Computed values

With r²SCAN, we obtain for Cd-site-doped CdTe (F-43m) with 9.0×10²⁰ Cu atoms per cm³ (6.25% of that sublattice) (periodic array of neutral dopants, at the undoped r2SCAN+rVV10 lattice, no spin-orbit coupling) (remark: not checked against measurements) a free holes per dopant of 1.

Calculations on a Si atom (bonded to 2 O at 1.62 to 1.68 Å, 1 C at 1.94 Å and 1 Si at 2.43 Å; 1.3 Å from the defect's centre; 0.6 Å into the amorphous SiO2 from the interface) at an O vacancy (charge 0; 0.6 Å into the amorphous SiO2 from the interface) in a stack of SiO2/4H-SiC(11-20) interface with HSE06 (remark: one small model of the interface) yield a ground-state intrinsic atomic orbital (IAO) charge on the silicon atom of 1.23 e.

With HSE06, we obtain for platinum interstitial migration in tetragonal HfO4Si (I41/amd) (path: the lowest for long-range travel along one line, charge +2) (remark: not checked against measurements) an activation energy for migration of 1.13 eV, a migration volume (positive if pressure raises the barrier) of 0.4 Å3, a slope of migration energy vs. tensile biaxial strain in the (001) plane of -40 meV/% and a dE_m/dε (uniaxial stress ∥ [100], tensile ε > 0) of -19 meV/%.

Calculations on interstitially incorporated W in amorphous LaAlO3 (Fermi level at mid-gap) with PBEsol on r2SCAN geometries (remark: not checked against measurements; a learned potential made the glass) yield a thermodynamically stable charge state of 4 e.

With HSE06 (partly with r2SCAN force constants) + T-matrix and Boltzmann transport, we obtain for substitutional yttrium on the indium site in wurtzite InN (neutral, 1e20 defects/cm³, averaged over directions) (remark: the same calculation in r2SCAN missed its lab check) a κ_lat at 300 K with the defects modeled as pure mass disorder of 113 W/(m·K) and a lattice thermal conductivity at 300 K with defect scattering from force-constant changes only of 107 W/(m·K).

Calculations on the scandium-vacancy pair (Sc_Hf–V_O) in ordered Hf0.5Zr0.5O2 (Pc) (on the O site with 2 Hf + 2 Zr neighbours at a mean 2.19 Å, net spin 1 μB at charge 0 and 0 μB at charge -1, in a metastable form at charge 0) with HISS (remark: such barriers missed their lab check, and real ones can be far lower) yield a classical electron capture barrier at charge 0 from the configuration coordinate diagram of 0.17 eV and a Marcus barrier for electron capture in charge state 0 of 0.14 eV.

With ωB97X-D3(BJ), we obtain for the pre-reactive complex in the gas-phase reaction of RuCl4 with CH3CH(CH3)OH forming Ru(CH3CH(CH3)O)Cl3 and HCl (singlet) (remark: a ground state's spin is unsure) a ΔS(298 K, 1 bar) relative to separated reactants of -166.2 J/(mol K).

Calculations on CH2C(CH2)NCCH2 adsorbed on CoSi2(110) exposing both Co and Si atoms with RPBE//rev-vdW-DF2 (remark: the same calculation in rev-vdW-DF2 missed its lab check) yield a formation energy taking CH4(g), NH3(g) and H2(g) as reference states of 7.12 eV.

With CCSD(T) with measured sublimation enthalpies, we obtain for the reaction RhF6(g) + 3 CH3CH(CH3)OH(g) → Rh(s) + 3 CH3C(CH3)O(g) + 6 HF(g) a heat of reaction at 298 K (ΔH) of -8.87 eV.

Calculations on an O atom (bonded to 3 Ga at 1.86 to 1.91 Å) in Ga-Zn-O in the amorphous phase (Ga:Zn at. ratio 2:1) (defect-free, quenched sample 7) with LAK on r2SCAN geometries (remark: such values missed their lab check; a learned potential made the glass) yield a C_Q(¹⁷O) of 4.63 MHz.

With PBEsol, we obtain for the band of the bend of CH bonded to two C and Hf (mixed with the C-C stretch of CH bonded to two C and Hf; the highest in wavenumber of 5 such; 2 modes per cell) at the reacting site before the step O-Hf(C5H5)(OH)2* + H2O → O-Hf(OH)3* + CpH (earlier: HfCp(NMe2)3 binds at O-H and loses NMe2 as HNMe2, then H2O replaces the grafted group's NMe2 with OH, releasing HNMe2 (twice)) on α-cristobalite SiO2(101) surface with 4.9 single silanol groups per nm² (1.6 nm² cell) (remark: such values missed their lab check in r2SCAN+rVV10) an intensity-weighted mean harmonic frequency of 1424 cm-1.

With r2SCAN+rVV10 + harmonic transition-state theory on rescaled r2SCAN geometries and vibrations, we obtain for oxygen interstitial migration in hexagonal N6Ta5 (P63/mcm) (in the fastest direction, along [001], under 1 bar of O2, as if the solution stayed dilute and no compound formed) (remark: not checked against measurements; the real crystal is probably full of vacancies, unlike this ideal one; a lower path may have been missed) a common logarithm of the permeability coefficient in atoms per metre per second at 100 °C of -17.7, a common logarithm of the permeability coefficient in atoms per metre per second at 400 °C of -1.9 and a common logarithm of the permeability coefficient in atoms per metre per second at 800 °C of 5.5.